Computed values

formula; case; method; remark; Arrhenius activation energy of the reaction from the adsorbed state at 250 °C [eV]; log10 of the rate constant from the adsorbed state in s⁻¹ at 250 °C; base-10 logarithm of the per-site forward rate in s⁻¹ at 250 °C, assuming no reverse reaction
methylated amorphous SiO2 (a model of SiOCH), with 2.8 Si-CH3 and 1.4 OH per nm²; "reaction [C5H9N2]* + RuO4 → [C5H9N2]O2RuO2* at a full inhibitor layer of 1,3-dimethylimidazol-2-ylidene (bound by IMe + H* → C5H9N2*; 0.7 per nm²), 1.45 nm² cell, gas at 10 Pa"; transition-state theory on optB88-vdW//r2SCAN+rVV10; "not checked against measurements; an unconfirmed saddle; one patch of a glass that a learned potential made; the slab may have a lower form; with estimated vibrations"; 0.69; 5.3; -1.9